First-principles data

Cu2CdO4 (I41/a) was studied in r2SCANh, where its heat of formation equals -0.82 eV/atom.